DFT results

With r2SCAN on HSE06 geometries, we obtain for scandium incorporated on the hafnium sublattice adjacent to tin incorporated on the hafnium sublattice in monoclinic HfO2 in P2_1/c (charge 0, spin 1/2, about C1 symmetry, nucleus: O with 2 Hf at 2.02 to 2.10 Å and 1 Sc at 2.05 Å, 2.76 Å from the atom with the most spin) (remark: in a test radical the isotropic part was over 25% off the all-electron value) an isotropic part of the ¹⁷O hyperfine tensor of -8.72 MHz and an axial component of the ¹⁷O hyperfine tensor, (A∥ − A_iso)/2 of -8.26 MHz.